## ordered Hf0.5Zr0.5O2 (Pc), Al_Hf-Y_Hf complex, polar orthorhombic phase, Hf and Zr in alternate (001) planes, charge -2, atom: O with 1 Al at 2.00 Å, 2 Zr at 2.08 to 2.22 Å and 1 Y at 2.45 Å, 2.0 Å from the defect
r2SCAN meta-GGA results
ground-state Bader charge of O: -1.43 e
O Bader charge variation ΔQ with respect to the perfect lattice: -0.09 e

## hydroxylated hexagonal La2O3(0001), with 10.0 OH per nm², surface O atom (bonded to O and 3 La; 2.6 Å below the adsorbate-free surface's top heavy atom) beside reacted Cl2 (split into 2 × Cl (on La)), coverage 0.83 per nm²
r²SCAN on r²SCAN+rVV10 geometries results
remark: one of several forms of this termination; the surface is metastable, as it has a lower form; other products may be lower; a little less sure, as it converged slowly
Bader charge of O with the core hole (hole charge included): -0.42 e

## clean (101) face of TiO2 in the anatase structure, surface O atom (bonded to 2 Ti, and to Si of the adsorbate; 0.1 Å above the adsorbate-free surface's top heavy atom) beside reacted SiH2Cl2 (split into ClH2Si (on O and Ti) and Cl (on Ti)), adsorption density 0.86 nm⁻²
r²SCAN on r²SCAN+rVV10 geometries results
remark: other products may be lower
Bader charge on O in the ground state: -1.46 e
Bader charge of O with the core hole (hole charge included): -0.88 e

## OH-terminated amorphous InGaZnO4 (6.9 OH nm⁻²), surface O atom (bonded to Ga, and to Si of the adsorbate; 0.4 Å above the adsorbate-free surface's top heavy atom) beside the adsorbed product of the step O-SiHCl2* + H2O → O-SiHCl(OH)* + HCl (earlier: SiHCl3 binds at O-H and loses Cl as HCl), adsorption density 0.86 nm⁻²
r²SCAN on r²SCAN+rVV10 geometries results
remark: one small patch, and a learned potential made the glass; the surface is metastable, as it has a lower form; the product may have lower forms
Bader charge on O in the ground state: -1.47 e
Bader charge of O with the core hole (hole charge included): -0.83 e

## (0001)-oriented wurtzite-phase ZnO, surface-hydroxylated to 5.6 bridging OH groups/nm², O atom (in C5H14NOSn; bonded to H and Sn, and to Zn of the surface; donating an H bond to O) of the adsorbed product of the step O-Sn(iPr)(NMe2)2* + H2O → O-Sn(iPr)(NMe2)(OH)* + HNMe2 (earlier: Sn(iPr)(NMe2)3 binds at O-H and loses NMe2 as HNMe2), adsorption density 0.92 nm⁻²
r²SCAN on r²SCAN+rVV10 geometries results
remark: the slab has an unscreened polarization field; the product may have lower forms
Bader charge on O in the ground state: -1.32 e
Bader charge of O with the core hole (hole charge included): -0.84 e
Bader electrons gained by the adsorbate upon core-hole creation (overestimates the charge transfer): 0.26

## clean (-111) face of ZrO2 in the monoclinic phase, O atom (in C12H10Co2O6; bonded to C, and to Zr of the surface; O-C 1.15 Å, O-surface Zr 2.55 Å) of reacted dicobalt hexacarbonyl tert-butylacetylene (rearranged), adsorption density 0.75 nm⁻²
r²SCAN on r²SCAN+rVV10 geometries results
remark: other products may be lower; less sure, as electrons probably drifted into a level that the hole pulls down
Bader charge of O with the core hole (hole charge included): -0.74 e
Bader electrons gained by the adsorbate upon core-hole creation (overestimates the charge transfer): 0.13